{"compound": "CaPd9Hg2 (10-11) surface", "space_group": "R-3m", "method": "r2SCAN", "vacuum work function [eV]": 4.05}
{"compound": "SnGe2I6", "space_group": "Fdd2", "method": "HSE06", "theoretical band gap [eV]": 2.42}
{"compound": "LaNd2O4", "space_group": "R-3m", "method": "r2SCAN", "remark": "4f moments left out; the magnetic order is undecided", "magnetic moment per atom [μB/atom]": 0.06}
{"compound": "Tl3VO4", "space_group": "I-43m", "method": "r2SCAN", "magnetic moment per atom [μB/atom]": 0.00}
{"compound": "AgS", "space_group": "R-3m", "method": "r²SCAN+rVV10", "atomic volume [Å³ per atom]": 21.5}
{"compound": "MnIr2", "space_group": "Cmcm", "method": "r2SCAN", "theoretical band gap [eV]": 0.00}
{"compound": "PdSi2", "space_group": "Fm-3m", "method": "r2SCAN", "volumetric mass density [g cm⁻³]": 5.63, "formation energy with respect to competing phases [meV/atom]": 196, "cohesive energy [eV per atom]": 4.62, "total DOS at the Fermi energy [per eV per atom]": 0.28}
{"compound": "CdZn3In2Al2As4S4", "space_group": "P1", "method": "r2SCAN", "shallow-donor binding energy in the hydrogenic effective-mass approximation [meV]": 16.8, "orbit radius of a donor electron in the hydrogenic model [Å]": 40.2, "total (electronic + ionic) dielectric constant ε_0 for screening of a point charge": 10.7}